With HISS, we obtain for the (010) MgCd₂STe₂ surface (#44) (19.9-Å-thick slab) a CBM depth below vacuum of 3.8 eV. With PBEsol, we obtain for Fe3Al2Si (P63/mmc) a density of electronic states g(E) within roughly 0.4 eV on either side of the Fermi level of 0.628 states/eV per atom, a spin polarization near the Fermi level of -33.26 % and a maximum spin magnetic moment on a single atom of 1.479 μB. With PBEsol, we obtain for LaPt₂ZnSi (#129) a density of electronic states g(E) within roughly 0.2 eV on either side of the Fermi level of 0.744 states/eV per atom. With r²SCAN, we obtain for the (100) CaTl₂Br₄ surface (#12) (6.1-Å-thick slab) an ionization potential (IP) of 6.6 eV. Calculations on a neutral Y vacancy (VY) in Mg₃Y₃CuGe₂ (#189) (pure-element reservoirs, 27-atom supercell) with PET-OMat-S (machine-learned potential) yield an E_f of 2.9 eV. Calculations on a (100) film of YZnSn₂ (≈9 Å thick, Sn → In substitution at the outermost Sn sites) with r²SCAN yield a WF of 4.1 eV. With HSE06, we obtain for a neutral Se vacancy (VSe) (site 7 of 7) in Ta₂W₂SSe₇ (#6) (calculated in a cell of 24 atoms) a density of electronic states g(E) within roughly 0.4 eV on either side of the Fermi level of 0.302 states/eV per atom. Calculations on the (101̄0) NbCu₂ surface (#191) (11.0-Å-thick slab) with N12 yield a calculated E_g of 0.0 eV. With PBEsol, we obtain for Ti substituting for Bi in CsLi2BiBr6 (R-3) (1 in 4) a substitution energy E_sub of -1.6 eV. Calculations on the (100) Pt₅Ag₄ surface (#139) (8.5-Å-thick slab) with HISS yield a calculated E_g of 0.0 eV. Calculations on AuSbS₂ (#2) with HSE12 yield a calculated E_g of 2.0 eV. With r²SCAN+SOC, we obtain for the (100) Hf₂WSi₂ surface (#127) (16.5-Å-thick slab) a density of electronic states g(E) within roughly 0.2 eV on either side of the Fermi level of 0.528 states/eV per atom.